First-principles data

With hybrid DFT (HSE06), we obtain for KNaCaSn (F-43m) a calculated band gap Eg of 1.10 eV. Calculations on HgAu2O4 (I41/a) with DD-r²SCANH with spin-orbit coupling yield a calculated band gap Eg of 2.09 eV. With DFT (r2SCAN), we obtain for Ca3La3Sb4 (Cmmm) a calculated band gap Eg of 0.00 eV. With r²SCAN+rVV10, we obtain for KNaAu2O4 (Pmmm) a calculated band gap Eg of 1.44 eV.